DFT (PBEsol) predicts that the rock salt ZnO (110) surface (10.6 Å film) has an average nearest-neighbour interatomic distance of 2.072 angstrom, a slab thickness between the outermost nuclei of 8.952 angstrom and a minimum interatomic distance of 2.030 angstrom.
DFT (r2SCAN) predicts that N substituting for C (next to 1 Si and 3 Ti) in TiSiC2 in R3m (1 in 14) has an a-axis length of 3.176 angstrom, a length of lattice vector c of 15.99 angstrom, a ⟨d⟩ from the doped site to its 4 NNs of 1.950 angstrom and a volume change per atom of -0.667 %.
PBE+D3(BJ) predicts that an In$_\text{Ga}$ center (site 2 of 2) in orthorhombic Ga$_3$AlP$_4$ in Amm2 (1 in 12) (remark: doubtful: it includes the strain energy of another functional's geometry) has a ΔE$_{sub}$ of 0.58 eV.
DFT (PBE) predicts that the hexagonal MgZnSe$_2$ (10$\bar{1}$0) surface in P6$_3$mc (10.8 Å film) has an EA of 4.34 eV.
DFT (PBEsol) predicts that MnW in Pm-3m (remark: doubtful) has a net magnetization of 0.20 Bohr magnetons per atom.
DFT (PBEsol) predicts that the rhombohedral CdHgTe$_2$ (11$\bar{2}$0) surface in R3m (9.2 Å film) has a valence band maximum below the vacuum level of 5.08 eV.
SevenNet-l3i5 (machine-learned potential) gives monoclinic Ge$_2$BiSbTe$_5$ in Cm a formation energy from the elements of -0.10 eV per atom.
DFT (PBE) gives an Al$_\text{Si}$ center in 3C-SiC in F$\bar{4}$3m (1 in 16) (remark: doubtful: it includes the strain energy of another functional's geometry) a ΔE$_{sub}$ of 1.64 eV.
optB88-vdW predicts that the cubic ZrC (001) surface (4.7 Å film) has a theoretical band gap of 0.00 eV.
DFT (PBE) predicts that the hexagonal NaMo$_3$Se$_3$ (0001) surface in P6$_3$/m (8.9 Å film) has an EA of 4.43 eV.
DFT (PBE) predicts that the MnP-type PtGe (100) surface in Pnma (8.6 Å film) (remark: doubtful: it includes the strain energy of another functional's geometry) has an E$_{surf}$ of 1.28 J m-2.
DFT (PBEsol) predicts that rhombohedral Ge$_3$Si$_3$N$_8$ in R3 has a static dielectric constant of 10.6.
rev-vdW-DF2 gives a neutral Mo-on-Te antisite in 2H-MoTe2 in P63/mmc (24-atom cell) an average outward displacement of the defect's nearest neighbors of -0.156 angstrom and a largest displacement magnitude among host-lattice atoms of 0.158 angstrom.
DFT (PBE) gives tetragonal NbZrO$_4$ in P$\bar{4}$m2 (remark: doubtful) a N(E) within ~0.4 eV of E$_F$ of 0.509 states/eV per atom.
DFT (PBEsol) gives a (010)-oriented film of TiSi (about 8 Å thick, with Zr for the outermost Ti) a N(E) within ~0.2 eV of E$_F$ of 0.739 states/eV per atom.
DFT (PBEsol) gives the (010) surface of ZrP2 in Pnma (7.0 Å film) an E$_{surf}$ of 1.66 J m-2.
DFT (PBE) gives a neutral Ge-on-Si antisite (site 3 of 5) in GeSi2 in Cm (36-atom cell, Ge-rich) (remark: doubtful: it includes the strain energy of another functional's geometry) a formation energy E$_f$ of 0.12 eV.
DFT (r2SCAN) predicts that orthorhombic W$_2$HfTiO$_8$ in Pmmm has a mean Hf–neighbor distance (6 nearest neighbors) of 2.057 angstrom.
DFT (LDA) gives a neutral O vacancy (site 2 of 3) in Pb2TiSnO6 in I4mm (30-atom cell, from the pure elements) (remark: doubtful: it includes the strain energy of another functional's geometry) a formation energy E$_f$ of 3.17 eV.
DFT (PBEsol) gives monoclinic WGeSi in Cm a formation energy from the elements of -0.22 eV per atom.
DFT (PBE) gives the (101) surface of L10 NiFe in P4/mmm (6.2 Å film) a net magnetization of 1.72 Bohr magnetons per atom.
AM05 predicts that triclinic NaLi$_3$PbO$_4$ in P$\bar{1}$ has an average electron effective mass of 0.38 m₀.
DFT (PBE) gives the trigonal Al$_3$SbAs$_2$ (11$\bar{2}$0) surface in P3m1 (6.3 Å film) a valence band maximum below the vacuum level of 5.13 eV.
DFT (PBEsol) predicts that β-Ga$_2$O$_3$ has a theoretical band gap of 2.22 eV. In experiments on it, the band gap is 4.9 eV (monoclinic).